Calculated properties

Q: What does r2SCAN+rVV10 give for Sn-doped m-ZrO2 (P21/c), 6.25 cat% Sn (epitaxially strained to the (001) plane of the polar phase at -2% biaxial strain, in its own lowest-energy orientation, single Zr30Sn2O64 SQS)?
A: The average dynamical charge of Sn, Born (transverse) is 4.61 e, the average dynamical charge of Zr, Born (transverse) is 5.30 e and the average dynamical charge of O, Born (transverse) is -2.63 e.

Q: What does HSE06 on r2SCAN geometries give for a Ga atom (bonded to 4 O at 1.83 to 1.88 Å) (the higher in coupling of 2 such) in amorphous In-Ga-Zn oxide (In:Ga:Zn = 2:3:1) (defect-free, quenched sample 8) (remark: such values missed their lab check; a learned potential made the glass)?
A: The ⁷¹Ga quadrupole coupling constant (C_Q) is 21.1 MHz.

Task: estimate the r2SCAN+rVV10 result for atomic N adsorbed on GaAs(110), with one OH on each top Ga and one H on each top As (coverage 0.74 per nm²) (remark: the surface is metastable, as it has a lower form; at best metastable, as a reacted form is lower in r2SCAN+rVV10; a bond of the surface opens).
Answer: shortest adsorbate–surface N–Ga distance 1.94 angstrom and shortest adsorbate–surface N–As distance 1.81 angstrom

Q: What does HISS give for (V_O + H) near the interface of monolayer WS2 with an overlying amorphous HfO2 film (1.1 Å from interface 1 on the amorphous HfO2 side) (remark: one site in one model; not checked against measurements)?
A: The energy released on binding a free H atom, with the defect in charge state +1 both before and after is 3.80 eV.

Task: estimate the DFT (r2SCAN) result for migration of the rhodium interstitial in TiTaN2 [I41/amd, tetragonal] (ordered phase of the alloy).
Answer: net atomic charge of Rh from Bader analysis, lowest-energy state -0.18 e, Rh magnetic moment in the lowest-energy configuration 0 Bohr magnetons, relaxation volume in the lowest-energy state 24.2 Å³, shortest Rh–N interatomic distance in the most stable configuration 1.98 angstrom and shortest Rh–Ti interatomic distance in the most stable configuration 2.19 angstrom

Task: estimate the r2SCAN-D4/SMD//B3LYP-D4 result for the aqueous cleavage of the Si-H bond of SiH-H on an edge of a ten-atom cage cut from silicon and capped with H, as on a (100) face (a cluster model of silicon) by acid hydrolysis with H3O⁺ (3 further explicit waters, etchant at 1 mol/L, direct path with no adduct) (remark: this method missed its lab check; probably too high, as the hydronium must stay beside the bond).
Answer: Gibbs free energy of the reactant complex relative to the separated reactants at 25 °C 35.7 kJ/mol, G(TS) − ΣG(isolated reactants) at 25 °C for Si–O formation and Si–H scission with transfer of 2 H 126.1 kJ/mol and free energy of the product complex with respect to the isolated reactants at 25 °C -8.5 kJ/mol

Q: What does r2SCAN+rVV10 give for OH-terminated a-Al2O3 (rearranged) after substitution of Cl for 0.9 OH per nm² (1.11 nm² surface cell) (remark: a rebuilt layer, which a real surface needn't reach; from a provisional projection; one patch of a glass that a learned potential made)?
A: The ⟨ICOHP⟩ of Cl–Al bonds, added Cl bound to 1 Al is -7.47 eV and the ICOBI bond index of the Cl–Al bonds, averaged over added Cl with Al coordination number 1 is 0.88.

Q: What does r2SCAN+rVV10//rev-vdW-DF2 give for the reaction NH3* + Cl* → NH2* + HCl* on Al/Cu-terminated η2-CuAl(001) (axes b < c < a) (remark: not checked against measurements)?
A: The reaction energy with each species adsorbed separately is 1.49 eV.

Task: estimate the r2SCAN + harmonic transition-state theory result for migration of the argon interstitial in TaN [P-6m2, hexagonal] (in its stable configuration Ar displaces N and occupies its site, along [001], where diffusion is fastest) (remark: not checked against measurements; the small cell strains the interstitial, raising its energy; a lower, broken-up form of the interstitial isn't counted; the small cell strains the saddle, raising its energy; a lower path may have been missed; most of the impurity would be trapped at vacancies, so a measured diffusivity would be lower; reaching this path from the most stable site may cost more).
Answer: base-10 logarithm of the diffusivity D (m²/s) at 100 °C -43.8, base-10 logarithm of the diffusivity D (m²/s) at 400 °C -27.4, base-10 logarithm of the diffusivity D (m²/s) at 800 °C -19.8, diffusion activation energy Q (from the slope of the Arrhenius plot at 400 °C) 2.72 eV and log10 D_0 (D_0 in m²/s, T = 400 °C) -7.0

Task: estimate the DD-RSH-CAM result for a cobalt dopant on a magnesium site in ordered Mg0.5Zn0.5O [Pmc21, orthorhombic] (ordered phase of the alloy) (remark: this method missed its lab check on levels).
Answer: PL FWHM (300 K, electron capture, initial charge +1) 0.76 eV

Task: estimate the PBEsol on r2SCAN geometries result for Ta on Ir's site in IrO2 [P42/mnm] (rich limits set by the pure elements or spontaneous vacancies, ignoring other compounds) (remark: not checked against measurements).
Answer: solution energy of Ta under Ir-rich conditions, relative to bulk Ta -5.70 eV and solution energy of Ta under O-rich conditions, relative to bulk Ta -8.35 eV

Q: What does rev-vdW-DF2 with HSE06 band edges give for an interstitial cobalt atom in luzonite Ga0.75Al0.25As [P-43m, cubic] (ordered alloy, elemental reference states for all atomic chemical potentials) (remark: a lower state may be missing; not checked against measurements)?
A: The E_form (E_F at midgap) is 2.23 eV and the equilibrium charge state for a mid-gap Fermi level is 1 e.

Q: What does HSE06-D3//r2SCAN+rVV10 give for HfCp(NMe2)3 adsorbed on bare GaN(10-10) (molecular adsorption, coverage 0.55 nm⁻²) (remark: not checked against measurements; partly dissociated, with a bond stretched by over 18%; at best metastable, as a reacted form is lower in r2SCAN+rVV10)?
A: The energy of adsorption, negative when adsorption is favorable is -3.95 eV.

Task: estimate the r2SCAN+rVV10 result for layered hexagonal (held flat) ZnO with Se on 2.08% of the anion sites (stress-free, Zn48O47Se cell) (remark: not checked against measurements).
Answer: total energy difference with respect to the wurtzite phase 119.5 meV per formula unit

Task: estimate the HSE06 ΔSCF on r2SCAN geometries result for a substitutional tin atom next to an interstitial fluorine atom in alpha-Ge (at the measured lattice, charge +1, atom: F with 1 Ge at 1.88 Å and 1 Sn at 2.08 Å, part of the defect) (remark: such values missed their lab check, which had only other elements; one k-point can split like atoms by about 0.3 eV).
Answer: F 1s core-level binding energy shift relative to interstitial F in charge state -1 3.72 eV

Task: estimate the HSE06 on r2SCAN geometries result for a Zn atom (bonded to 4 O; 3.23 Å from the defect) at interstitial H (charge -1; as H on metal; nearest metals Ga at 1.6 Å, Zn at 2.0 Å, Ga at 3.1 Å, Zn at 3.1 Å and Zn at 3.2 Å) in a-GaZnO (Ga:Zn = 5:1) (remark: such values missed their lab check; a learned potential made the glass; usually not the lowest form at this charge; includes a lasting rearrangement of the glass).
Answer: ⁶⁷Zn NQCC (C_Q) -14.8 MHz

Task: estimate the rev-vdW-DF2 result for the reaction Al(CH3CH(CH2)CH3)3* → Al(CH3CH(CH2)CH3)2* + CH3CH(CH2)CH3* on Al/Ni-terminated NiAl(110) precovered with 3.0 (EtCp) per nm² (surface cell area 1.64 nm²) (remark: this method missed its lab check on clean surfaces' barriers; only an estimate, as no saddle converged).
Answer: activation energy from the adsorbed reactant 2.81 eV and energy of the activated complex relative to the reactant in the gas phase 1.94 eV

Q: What does r2SCAN molecular dynamics give for the recoil ejection of H from the surface of (110)-oriented Si slab with one Si-H bond per top atom, to which 1.6 HF per nm² is then added (PKA: H with 1 H–Si bond to the surface, depth from topmost atom: 0.71 Å, E_PKA = 4.434 eV, direction: outward normal, cell: 1.25 nm², temperature: 0 K, one trajectory)?
A: The height gained by the hydrogen atom after 1.88 fs is 0.54 angstrom, the height gained by the hydrogen atom after 3.95 fs is 1.07 angstrom, the height gained by the hydrogen atom after 6.54 fs is 1.58 angstrom, the height gained by the hydrogen atom after 10.15 fs is 2.06 angstrom, the height gained by the hydrogen atom after 14.98 fs is 2.52 angstrom and the height gained by the hydrogen atom after 22.2 fs is 3.03 angstrom.

Task: estimate the hybrid DFT (HSE06) result for a tungsten dopant on a hafnium site next to an oxygen interstitial in ordered Hf0.5Zr0.5O2 [Pc, monoclinic] (polar orthorhombic phase, Hf and Zr in alternate (001) planes, charge -1, spin 1/2, about C1 symmetry, nucleus: O with 1 W at 2.10 Å, 2 Zr at 2.22 to 2.38 Å and 1 Hf at 2.31 Å, 2.1 Å from the atom with the most spin) (remark: the sign means little, as η is near 1).
Answer: ¹⁷O quadrupolar coupling constant C_Q 1.63 MHz and asymmetry parameter η 0.90

Task: estimate the hybrid DFT (HSE06) result for amorphous indium tin oxide (In:Sn = 9:1 in atomic ratio) with interstitial hydrogen (remark: a learned potential made the glass; not checked against measurements; some of its traps are shallow in r2SCAN, and may ionise in a larger cell).
Answer: standard deviation σ across sites of the energy of H bound as O–H beside two trapped electrons with respect to hydridic H, both at charge -1 0.69 eV

Q: What does RPBE//rev-vdW-DF2 give for HMe-amd adsorbed on Ni/Si-terminated NiSi(010) (axes b < a < c) (HMe-amd: N,N'-dimethylacetamidine) (remark: the same calculation in rev-vdW-DF2 missed its lab check)?
A: The E_ad (negative = bound) is -0.75 eV and the formation energy relative to CH4(g), NH3(g) and H2(g) is 4.57 eV.

Task: estimate the r2SCAN+rVV10 result for one adsorbed Mn atom on an Pt(100) substrate.
Answer: nearest-neighbor Pt distance at the lowest-energy site 2.55 angstrom, vertical adatom height in the most favourable adsorption site, referenced to the clean surface's outermost atom 1.62 angstrom, atoms-in-molecules (AIM) charge at the lowest-energy site 0.95 e and adatom spin moment magnitude (Hirshfeld) at the preferred adsorption site 4.44 Bohr magnetons

Task: estimate the DFT (PBEsol) result for S migration along the N-terminated Ir(111)/TiN(111) coincidence interface (16:13 heterointerface supercell, azimuthal angle 13.9°, misfit strain of 0.8% and 0.8% accommodated in TiN) (remark: the same calculation in r2SCAN missed its lab check; an idealized interface).
Answer: migration barrier of the S_Ir–V_Ir complex in the [-101] direction 2.39 eV, migration barrier of the S_Ir–V_Ir complex in the [1-21] direction 2.39 eV, migration activation energy E_m of interstitial(cy) S parallel to [-101] 1.50 eV and migration activation energy E_m of interstitial(cy) S parallel to [1-21] 1.50 eV

Task: estimate the r2SCAN+rVV10//rev-vdW-DF2 result for MoF6 adsorbed on Si-terminated tetragonal MoSi2(112) precovered with 7.3 F per nm² (1.24 nm² cell) (remark: the same calculation in rev-vdW-DF2 missed its lab check on clean surfaces; the surface itself rearranges; the layer rearranges into a higher form than its reference, and a lower one may exist; a ligand has nearly left the adsorbed molecule; may include a further rebuilding of the surface).
Answer: adsorption energy difference from the bare surface (positive if weaker) 1.78 eV